Simulation summary

RPBE ΔSCF on r²SCAN+rVV10 geometries run on Ir(111)-(2×2) with 0.25 ML of O in fcc sites, surface Ir atom (bonded to 9 Ir, and to Cl of the adsorbate; 1.2 Å below the adsorbate-free surface's top heavy atom) beside intact adsorbed SiMe2Cl2, adsorption density 0.98 nm⁻² (remark: its lab check passed, but had no case like this; at best metastable, as a reacted form is lower) finished: core-level Ir 4f7/2 binding energy (from the Fermi level, calibrated to one measured line) = 60.32 eV, core-level Ir 4f7/2 binding-energy shift (relative to the substrate's own line) = -0.49 eV